Simulation summary

hafnium ditelluride (space group #186) | PBEsol | DOS within ~0.4 eV of EF: 0.312 states/eV per atom
tantalum niobium sulfide (TaNbS4) (space group #164), (2+2) SL | r2SCAN+D3(BJ) | DOS within ~0.4 eV of EF: 0.488 states/eV per atom
TiSnSe2S2 (space group P2/m), 2 + 2 superlattice | rev-vdW-DF2 | DOS within ~0.4 eV of EF: 0.316 states/eV per atom
3R-niobium disulphide | HSE06+D3(BJ) | DOS within ~0.4 eV of EF: 0.594 states/eV per atom
Ti3Sb (space group Cmcm) | AM05 | DOS within ~0.4 eV of EF: 1.141 states/eV per atom
barium strontium gold phosphide (BaSrAu2P2) (space group #25), (2+2) SL | LDA | DOS within ~0.4 eV of EF: 0.253 states/eV per atom
Ca-Mg-Ga compound Ca2MgGa7 (space group #115) | LDA | DOS within ~0.4 eV of EF: 0.249 states/eV per atom
barium copper bismuth arsenide (Ba2Cu2BiAs) (space group #164), (2+2) SL | HSE06 | DOS within ~0.4 eV of EF: 0.140 states/eV per atom
Ti-Cd-Au compound Ti4CdAu (space group #123), (1+1) SL | LDA | DOS within ~0.4 eV of EF: 0.866 states/eV per atom
aluminum antimonide (space group #194) | r2SCAN | DOS within ~0.4 eV of EF: 0.319 states/eV per atom
La4GePTe2 (space group #65) | rVV10 | DOS within ~0.4 eV of EF: 0.396 states/eV per atom
Mg4Y6AlZn (space group P2/c), 2 + 2 superlattice | MS1 | DOS within ~0.4 eV of EF: 0.830 states/eV per atom